According to DFT (r2SCAN), IrAl(110)/WC-type TaN(0001) CSL heterointerface (Ta-terminated TaN) with interstitial O (one solute atom per 1.14 nm², with TaN strained -0.4% and -4.2% to fit a 9:16 surface-cell match at 5.9° rotation) (remark: not checked against measurements; an idealized interface, with no sites tried inside the TaN; the host has moments that may be an artifact; the conductor would break within itself first) has an E_seg^FS, interstitial solute from bulk IrAl to the TaN fracture surface (negative = bound) of -6.46 eV.